DFT (PBEsol) run on In₂Ga₂As₃Sb in P3m1, trigonal, P = 0.5 GPa finished: volume = 26.7 Å³/atom
SevenNet-0 (machine-learned potential) run on SrGaB2O6 in R-3 finished: volume = 11.7 Å³/atom
HSE06 hybrid DFT run on Zr2Ta3Nb3O12 in P1 finished: calculated band gap = 1.89 eV
r2SCAN meta-GGA run on LaYPtRh in Amm2 finished: density of states within about 0.2 eV of the Fermi level = 0.488 states/eV per atom, mean Fermi velocity = 5.217 10⁵ m/s, Drude plasma energy (mean over directions) = 4.188 eV, resistivity times mean free path, ρλ (mean over directions) = 16.37 10⁻¹⁶ Ω m²
r2SCAN meta-GGA run on GaAl3PAs3 in Pm (remark: without LO-TO splitting) finished: top optical phonon = 417 cm-1
rev-vdW-DF2 run on SrPbCd2O2S2 in P3m1 (remark: doubtful) finished: hole mass (harmonic mean over directions) = 4.874 m_e
DFT (PBEsol) run on Nb₂CdC in P6₃/mmc, hexagonal finished: energy of formation = -0.41 eV/atom
r2SCAN meta-GGA run on Ca2SeF2 in I4/mmm finished: lowest optical phonon at the zone centre (negative if imaginary) = 95.14 cm⁻¹, mean electronic relative permittivity = 3.952, long-wavelength refractive index (mean over directions) = 1.988, birefringence (extraordinary less ordinary index) = -0.224